With PET-OMAD-S (machine-learned potential), we obtain for tetragonal ordered Cd<sub>0.75</sub>Mg<sub>0.25</sub>Te (P-4m2) a shear modulus (Hill average) of 12.27 GPa, a Young's modulus (Hill average) of 33.31 GPa, an elastic constant C11 of 59.14 GPa, an elastic constant C12 of 23.63 GPa, an elastic constant C13 of 33.88 GPa and an elastic constant C33 of 48.23 GPa.
With PBEsol, we obtain for triclinic ordered Sr<sub>0.5</sub>Ca<sub>0.5</sub>ClBr (P-1) a shear modulus (Hill average) of 11.08 GPa, a Young's modulus (Hill average) of 28.77 GPa, a highest zone-centre vibration of the computed cell of 220.5 cm⁻¹, an energy of mixing from SrClBr and CaClBr in the P21/m structure of 3.610 meV/atom, a Poisson's ratio (Hill average) of 0.299 and a longitudinal speed of sound in a polycrystal of 3.390 km/s.
With PET-MAD-S 1.6+D3(BJ) (machine-learned potential), we obtain for rhombohedral ordered In<sub>0.8</sub>Al<sub>0.2</sub>As<sub>0.2</sub>P<sub>0.8</sub> (R3m) a shear modulus (Hill average) of 31.36 GPa, a Young's modulus (Hill average) of 81.52 GPa, an elastic constant C11 of 115.7 GPa, an elastic constant C12 of 47.42 GPa, an elastic constant C13 of 38.31 GPa and an elastic constant C33 of 130.6 GPa.
With MACE-MPA-0 (machine-learned potential), we obtain for rhombohedral calcium copper antimonide (Ca<sub>2</sub>Cu<sub>3</sub>Sb) (R-3m) (remark: doubtful: it relaxed to a cell whose proportions differ from the given one's by over 8%) a shear modulus (Hill average) of 19.48 GPa, a Young's modulus (Hill average) of 51.23 GPa, an elastic constant C11 of 103.6 GPa, an elastic constant C12 of 37.69 GPa, an elastic constant C13 of 42.36 GPa and an elastic constant C33 of 38.49 GPa.
With PET-MAD-S 1.6 (machine-learned potential), we obtain for MgCdZn3O5 (Imm2) a shear modulus (Hill average) of 34.75 GPa, a Young's modulus (Hill average) of 95.91 GPa, a Poisson's ratio (Hill average) of 0.380, a longitudinal speed of sound in a polycrystal of 5.741 km/s, a transverse speed of sound in a polycrystal of 2.526 km/s and an elastic Debye temperature of 365.0 K.
Calculations on monoclinic ordered Sb<sub>2</sub>Se<sub>0.5</sub>Te<sub>2.5</sub> (C2/m) with rVV10 yield a shear modulus (Hill average) of 20.55 GPa, a Young's modulus (Hill average) of 51.56 GPa and a Poisson's ratio (Hill average) of 0.255.
Calculations on xenotime YPO4 (I41/amd) with r2SCAN yield a shear modulus (Hill average) of 67.09 GPa, a Young's modulus (Hill average) of 175.2 GPa, an elastic constant C11 of 279.8 GPa, an elastic constant C12 of 30.65 GPa, an elastic constant C13 of 99.75 GPa and an elastic constant C33 of 376.0 GPa.
Calculations on trigonal rubidium lanthanum scandium sulfide (Rb<sub>2</sub>LaScS<sub>4</sub>) (P-3m1) with PBEsol yield a shear modulus (Hill average) of 24.67 GPa, a Young's modulus (Hill average) of 62.44 GPa, an elastic constant C11 of 77.40 GPa, an elastic constant C12 of 30.24 GPa and an elastic constant C13 of 26.23 GPa.
Calculations on tetragonal Cs<sub>2</sub>SeI<sub>4</sub> (I4/mmm) with PBEsol yield a shear modulus (Hill average) of 4.63 GPa, a Young's modulus (Hill average) of 11.59 GPa, an elastic constant C11 of 12.68 GPa, an elastic constant C12 of 4.21 GPa and an elastic constant C13 of 5.60 GPa.
With MACE-MPA-0 (machine-learned potential), we obtain for tetragonal intermetallic Ta<sub>2</sub>RuNiSn<sub>2</sub> (I-42d) a shear modulus (Hill average) of 56.47 GPa, a Young's modulus (Hill average) of 153.7 GPa, an elastic constant C11 of 275.9 GPa, an elastic constant C12 of 145.3 GPa, an elastic constant C13 of 136.2 GPa and an elastic constant C33 of 272.4 GPa.
With PET-OMAD-S (machine-learned potential), we obtain for MgZnO2 (P-4m2) a shear modulus (Hill average) of 42.19 GPa, a Young's modulus (Hill average) of 114.1 GPa, a highest zone-centre vibration of the computed cell of 530.2 cm⁻¹, a Poisson's ratio (Hill average) of 0.352, a longitudinal speed of sound in a polycrystal of 6.595 km/s and a transverse speed of sound in a polycrystal of 3.148 km/s.
With PET-OMat-S+D3(BJ) (machine-learned potential), we obtain for trigonal scandium oxysulphide (P-3m1) a shear modulus (Hill average) of 74.85 GPa, a Young's modulus (Hill average) of 191.0 GPa, an elastic constant C11 of 235.8 GPa, an elastic constant C12 of 102.4 GPa, an elastic constant C13 of 94.53 GPa and an elastic constant C33 of 225.7 GPa.
With PBEsol, we obtain for cubic barium gallium tantalum oxide (Ba<sub>2</sub>GaTaO<sub>6</sub>) (Fm-3m) a shear modulus (Hill average) of 90.40 GPa, a Young's modulus (Hill average) of 230.2 GPa, an elastic constant C11 of 257.1 GPa, an elastic constant C12 of 125.5 GPa and an elastic constant C44 of 111.8 GPa.
Calculations on Ta3Au (P4/mmm) with PET-OMAD-S (machine-learned potential) yield a shear modulus (Hill average) of 55.95 GPa, a Young's modulus (Hill average) of 153.2 GPa, an elastic constant C11 of 236.3 GPa, an elastic constant C12 of 202.1 GPa, an elastic constant C13 of 154.7 GPa and an elastic constant C33 of 264.9 GPa.
With PET-OMAD-S (machine-learned potential), we obtain for hexagonal niobium(II) sulfide (P-6m2) a shear modulus (Hill average) of 77.43 GPa, a Young's modulus (Hill average) of 201.9 GPa, an elastic constant C11 of 231.7 GPa, an elastic constant C12 of 122.8 GPa, an elastic constant C13 of 137.3 GPa and an elastic constant C33 of 301.3 GPa.
Calculations on InAlSe2 (C2/c) with PBEsol yield a shear modulus (Hill average) of 13.09 GPa, a Young's modulus (Hill average) of 32.96 GPa, a highest zone-centre vibration of the computed cell of 405.6 cm⁻¹, a Poisson's ratio (Hill average) of 0.259, a longitudinal speed of sound in a polycrystal of 2.853 km/s and a transverse speed of sound in a polycrystal of 1.627 km/s.
With MACE-MPA-0 (machine-learned potential), we obtain for orthorhombic lanthanum silver silicide (La<sub>2</sub>AgSi) (Pmmm) (remark: doubtful: it relaxed to a cell whose proportions differ from the given one's by over 8%) a shear modulus (Hill average) of 11.12 GPa, a Young's modulus (Hill average) of 31.10 GPa, an elastic constant C11 of 58.88 GPa, an elastic constant C12 of 52.18 GPa, an elastic constant C13 of 45.43 GPa and an elastic constant C33 of 56.24 GPa.
Calculations on cubic iron vanadium fluoride (FeVF<sub>6</sub>) (Fm-3m) with PET-OMat-S (machine-learned potential) (remark: not the ground state) yield a shear modulus (Hill average) of 50.04 GPa, a Young's modulus (Hill average) of 129.2 GPa, an elastic constant C11 of 250.5 GPa, an elastic constant C12 of 29.19 GPa, an elastic constant C44 of 27.51 GPa and a Poisson's ratio (Hill average) of 0.291.
With PET-OMat-S (machine-learned potential), we obtain for trigonal In<sub>4</sub>Al<sub>2</sub>As<sub>3</sub>Bi<sub>3</sub> (P3m1) a shear modulus (Hill average) of 14.32 GPa, a Young's modulus (Hill average) of 38.21 GPa, an elastic constant C11 of 55.03 GPa, an elastic constant C12 of 28.05 GPa, an elastic constant C13 of 26.90 GPa and an elastic constant C33 of 74.56 GPa.
Calculations on monoclinic cesium barium calcium selenide (Cs<sub>2</sub>BaCa<sub>2</sub>Se<sub>4</sub>) (C2/m) with PET-OMAD-S (machine-learned potential) yield a shear modulus (Hill average) of 7.98 GPa, a Young's modulus (Hill average) of 20.36 GPa, a highest zone-centre vibration of the computed cell of 254.8 cm⁻¹, a Poisson's ratio (Hill average) of 0.276, a longitudinal speed of sound in a polycrystal of 2.573 km/s and a transverse speed of sound in a polycrystal of 1.431 km/s.
With Stillinger-Weber (force field), we obtain for Hg3STe2 (Imm2) a shear modulus (Hill average) of 15.93 GPa, a Young's modulus (Hill average) of 43.07 GPa, a Poisson's ratio (Hill average) of 0.352, a longitudinal speed of sound in a polycrystal of 2.940 km/s, a transverse speed of sound in a polycrystal of 1.406 km/s and an elastic Debye temperature of 150.6 K.
Calculations on tetragonal intermetallic CaRuSn (P4/nmm) with PET-OMat-S (machine-learned potential) yield a shear modulus (Hill average) of 26.16 GPa, a Young's modulus (Hill average) of 67.84 GPa, an elastic constant C11 of 123.4 GPa, an elastic constant C12 of 44.34 GPa, an elastic constant C13 of 25.96 GPa and an elastic constant C33 of 79.09 GPa.
Calculations on tetragonal lithium orthoarsenate (I-42m) with GAM yield a shear modulus (Hill average) of 37.62 GPa, a Young's modulus (Hill average) of 94.02 GPa, an elastic constant C11 of 94.97 GPa, an elastic constant C12 of 41.83 GPa and an elastic constant C13 of 50.22 GPa.
With PBEsol, we obtain for cubic calcium silver antimonide (CaAgSb) (F-43m) a shear modulus (Hill average) of 28.72 GPa, a Young's modulus (Hill average) of 73.79 GPa, an elastic constant C11 of 87.87 GPa, an elastic constant C12 of 41.77 GPa, an elastic constant C44 of 33.26 GPa and a Poisson's ratio (Hill average) of 0.285.
With SevenNet-0+D3(BJ) (machine-learned potential), we obtain for tetragonal ordered Cs<sub>0.75</sub>Rb<sub>0.25</sub>CaAs<sub>0.5</sub>Sb<sub>0.5</sub> (I4mm) a shear modulus (Hill average) of 6.10 GPa, a Young's modulus (Hill average) of 16.43 GPa, a highest zone-centre vibration of the computed cell of 209.5 cm⁻¹, an energy of mixing from Cs2Ca2AsSb and Rb2Ca2AsSb in the P4mm structure of 1.238 meV/atom, a Poisson's ratio (Hill average) of 0.347 and a longitudinal speed of sound in a polycrystal of 2.639 km/s.
With PET-MAD-S 1.6 (machine-learned potential), we obtain for SrCaCu2 (Fm-3m) a shear modulus (Hill average) of 17.92 GPa, a Young's modulus (Hill average) of 46.17 GPa, an elastic constant C11 of 61.97 GPa, an elastic constant C12 of 23.58 GPa, an elastic constant C44 of 17.11 GPa and a Poisson's ratio (Hill average) of 0.288.
Calculations on Ti2N2S (I4/mmm) with PBEsol yield a shear modulus (Hill average) of 37.10 GPa, a Young's modulus (Hill average) of 102.6 GPa, an elastic constant C11 of 188.8 GPa, an elastic constant C12 of 141.9 GPa, an elastic constant C13 of 107.5 GPa and an elastic constant C33 of 219.3 GPa.
With PBEsol, we obtain for In2GaAlSb4 (I-4) a shear modulus (Hill average) of 25.11 GPa, a Young's modulus (Hill average) of 64.06 GPa, an elastic constant C11 of 70.68 GPa, an elastic constant C12 of 36.11 GPa, an elastic constant C13 of 36.10 GPa and an elastic constant C33 of 70.19 GPa.
With PET-MAD-S 1.6 (machine-learned potential), we obtain for hexagonal scandium copper silicide (Sc<sub>3</sub>Cu<sub>4</sub>Si<sub>2</sub>) (P-62m) a shear modulus (Hill average) of 62.58 GPa, a Young's modulus (Hill average) of 156.8 GPa, an elastic constant C11 of 172.4 GPa, an elastic constant C12 of 52.19 GPa, an elastic constant C13 of 81.49 GPa and an elastic constant C33 of 180.6 GPa.
Calculations on trigonal intermetallic Pd<sub>2</sub>AuInSn (P3m1) with MACE-MPA-0 (machine-learned potential) yield a shear modulus (Hill average) of 23.41 GPa, a Young's modulus (Hill average) of 64.42 GPa, an elastic constant C11 of 118.2 GPa, an elastic constant C12 of 77.37 GPa, an elastic constant C13 of 57.37 GPa and an elastic constant C33 of 158.9 GPa.
With PET-MAD-S 1.6 (machine-learned potential), we obtain for orthorhombic intermetallic NbAu (Cmme) a shear modulus (Hill average) of 26.96 GPa, a Young's modulus (Hill average) of 75.93 GPa, a Poisson's ratio (Hill average) of 0.408, a longitudinal speed of sound in a polycrystal of 3.593 km/s, a transverse speed of sound in a polycrystal of 1.414 km/s and an elastic Debye temperature of 182.6 K.
Calculations on trigonal Ba<sub>3</sub>S<sub>2</sub>Se (P-3m1) with PET-OMAD-S (machine-learned potential) yield a shear modulus (Hill average) of 22.58 GPa, a Young's modulus (Hill average) of 57.51 GPa, an elastic constant C11 of 71.04 GPa, an elastic constant C12 of 24.17 GPa, an elastic constant C13 of 32.14 GPa and an elastic constant C33 of 61.78 GPa.